First-principles data

Within HSE, a neutral Sb vacancy (next to 2 Fe and 8 Zr) in Zr10FeSb5 (C2) (32-atom cell) (remark: doubtful) is found to have a net μ_spin per cell of 4.896 μ_B. the (001) IrScY surface (Pnma) (slab thickness = 4.3 Å) was studied in r²SCAN, where its E_surf equals 0.91 J/m². HfAu2Zn (Fm-3m) was studied in DFT-LDA, where its average volume per atom equals 16.5 A^3/atom. Within MS2, a neutral Sb-on-P antisite defect in Al3P2Sb (Imm2) (supercell size: 54 atoms, reference: pure elements) (remark: doubtful: it includes the strain energy of another functional's geometry) is found to have a formation energy E_f of 1.35 eV. Within vdW-DF-C09, a neutral C interstitial in AlSnS2 (R-3m) (28-atom cell) is found to have a density of states within about 0.4 eV of the Fermi energy of 0.134 states/eV per atom. Within HSE06+D3(BJ), I substituting for Se (next to 6 Bi) in Bi5SbSe2Te7 (P1) (1 in 4) (remark: doubtful) is found to have a substitution energy E_sub of 0.44 eV. Within r²SCAN, the (10-10) RhMg2 surface (P-62m) (slab thickness = 12.9 Å) is found to have a WF of 3.69 eV. In3CuP2Te2 (P-4m2) was studied in r²SCAN, where its unit-cell parameter a equals 4.286 Å and its c-axis length equals 12.17 Å. Within HISS+SOC, the (001) Zr2Sc2N3 surface (C2/m) (slab thickness = 5.4 Å) is found to have a calculated energy band gap of 0.00 eV. Within BEEF-vdW, substitutional In on the Ga site in GaRhHfMg (F-43m) (1/8 substitution) is found to have a density of states within about 0.4 eV of the Fermi energy of 0.483 states/eV per atom. A neutral Ag-site vacancy (site 2 of 3) in In2Ag3AuNi6 (P3m1) (supercell size: 36 atoms, reference: pure elements) was studied in DFT-LDA (remark: doubtful: it includes the strain energy of another functional's geometry), where its formation energy E_f equals 1.93 eV. Within PET-OMat-S (machine-learned potential), the (100) surface of LaPt2Ge (Cmcm) (10.2 Å film) is found to have an E_surf of 0.96 J/m².